First-principles data

Crystal & Functional & Remark & Result \\
\hline
ZrAl$_{3}$(001) (I4/mmm) on top of NbN(100) (Fm$\bar{3}$m) & r2SCAN+rVV10 & - & work of separation 2.18 J m-2; shortest nearest-neighbour distance across the interface 2.00 Å; contact potential difference V$_{CPD}$ 1.00 eV \\
Au(110) (Fm$\bar{3}$m) on top of RbErS$_{2}$(10$\bar{1}$4) (R$\bar{3}$m), fit 3 & r2SCAN+rVV10 & this method failed a lab check: work of separation & work of separation 0.879 J m-2 \\
Pm-3m Mg3NF3(100) on P4/nmm LaOF(100), fit 2 & r2SCAN+rVV10 & - & work of separation 0.930 J m-2; shortest nearest-neighbour distance across the interface 1.95 Å; interface dipole (ID) 0.658 eV \\
VN(100) (Fm$\bar{3}$m) on top of Cu$_{3}$Al(001) (Pmmn) & r2SCAN+rVV10 & - & work of separation 1.53 J m-2; shortest nearest-neighbour distance across the interface 2.00 Å; contact potential difference V$_{CPD}$ -1.09 eV \\
YMg(100) (Pm$\bar{3}$m) on top of CaO(100) (Fm$\bar{3}$m) & r2SCAN+rVV10 & this method failed a lab check: work of separation & work of separation 0.756 J m-2 \\
MnAs(10$\bar{1}$0) (P6$_{3}$/mmc) on top of TiSi$_{2}$(111) (Fddd) & r2SCAN+rVV10 & - & work of separation 1.77 J m-2; shortest nearest-neighbour distance across the interface 2.42 Å; contact potential difference V$_{CPD}$ 0.277 eV \\
FeF$_{2}$(001) (P4$_{2}$/mnm) on top of Na$_{2}$HgO$_{2}$(001) (I4/mmm), fit 2 & r2SCAN+rVV10 & - & work of separation 1.25 J m-2; shortest nearest-neighbour distance across the interface 1.92 Å; interface dipole (ID) 2.32 eV \\
RuGe(100) (P2$_{1}$3) on top of SnO$_{2}$(100) (P4$_{2}$/mnm) & r2SCAN+rVV10 & - & work of separation 1.46 J m-2; shortest nearest-neighbour distance across the interface 1.82 Å; interface dipole (ID) -1.46 eV \\